Formula  Symmetry  Functional  Result
Mo15Cs2S19  R-3c  r²SCAN  Mo-4d N(EF) per eV per Mo atom 0.63; S-3p N(EF) per eV per S atom 0.22
CuGdSb2  P4/nmm  r²SCAN  Gd-5d N(EF) per eV per Gd atom 0.22; Gd-4f N(EF) per eV per Gd atom 0.071; Cu-3d N(EF) per eV per Cu atom 0.098; Sb-5s N(EF) per eV per Sb atom 0.024; Sb-5p N(EF) per eV per Sb atom 0.35
CoTa8  I4/mmm  r²SCAN  Ta-5d N(EF) per eV per Ta atom 0.75; Co-3d N(EF) per eV per Co atom 0.36
AuAg5Y6  Cmmm  r²SCAN  Y-4d N(EF) per eV per Y atom 0.79; Ag-4d N(EF) per eV per Ag atom 0.059; Au-5d N(EF) per eV per Au atom 0.078